Calculated properties

formula, symmetry, theory, remark, formation energy from the elements [eV per atom], measured
La2Sr3O5Te, "P4/mmm, tetragonal", DFT-HSE06, -, -2.76, -
silver mercury indium telluride (Ag3Hg2In3Te8), "P-4, tetragonal", SevenNet-l3i5 (machine-learned potential), -, -0.27, -
ZrCu2Sn intermetallic, "Fm-3m, cubic", PET-MAD-S 1.6 (machine-learned potential), -, -0.20, -
cadmium mercury zinc telluride (Cd5HgZn2Te8), "P3m1, trigonal", DFT-PBEsol, -, -0.34, -
Co2CaSiGe, "I4mm, tetragonal", DFT-HSE06, -, -0.34, -
palladium platinum boride (Pd3Pt5B4), "Cm, monoclinic", DFT-PBEsol, -, -0.29, -
CaZn3Al4 intermetallic, "P4/mmm, tetragonal", DFT-PBEsol, -, -0.17, -
Pt2AgZn intermetallic, "Pmm2, orthorhombic", SevenNet-0 (machine-learned potential), -, -0.17, -
Pb2Cd2STe3, "P3m1, trigonal", DFT-r2SCAN, -, -0.48, -
Hf3VPt4 intermetallic, "I4mm, tetragonal", PET-OMAD-S (machine-learned potential), -, -0.73, -
potassium lithium oxide (KLiO), "I4/mmm, tetragonal", DFT-r2SCAN, -, -1.48, -
CaNi2PtAl2, Cmmm, r²SCAN+rVV10, -, -0.71, -
beryllium lead zinc sulfide (BePbZn2S4), "I-42m, tetragonal", WC, -, -0.69, -
FeBe3, P4/mmm, DFT-r2SCAN, not the ground state, -0.12, -
molybdenum zinc antimonide (MoZnSb), "I4mm, tetragonal", DFT-PBEsol, -, 0.12, -
BeO, P42/mnm, DFT-HSE06, -, -2.86, BeO (P63mc): formation enthalpy -608 kJ/mol (298 K)
K2Mg2AsSb, P4mm, DFT-PBEsol, -, -0.62, -
LiZrPdIn intermetallic, "F-43m, cubic", WC, -, -0.60, -
AgZn3InO5, P1, DFT-PBEsol, -, -1.20, -
yttrium platinum antimonide (YPt6Sb), "P4/mmm, tetragonal", DFT-HSE06, -, -0.73, -
ZrGeO4, "I41/a, tetragonal", LAK, doubtful: it includes the strain energy of another functional's geometry, -2.89, -
Ti6Al2InN3, C2/m, DFT-PBEsol, -, -1.21, -
TiSi2C3, "P3m1, trigonal", r²SCAN+D3(BJ)-ATM, -, -0.30, -
Cu2GeS4, "I-42m, tetragonal", DFT-r2SCAN, -, -0.30, -